With r²SCAN+rVV10, we obtain for a-B0.45N0.45H0.1 (density 3.070 g/cm³) (remark: a learned potential made the glass; the glass is under strong stress; this method failed its lab check; its conductivities tend to be low) a thermal conductivity (Allen-Feldman, 600 K) of 3.35 W m⁻¹ K⁻¹.